Cs2NaScCl6 double perovskite, (001) plane strained biaxially by +1% by HSE06 (remark: doubtful) → hole effective mass (harmonic mean over directions) 1.836 m_0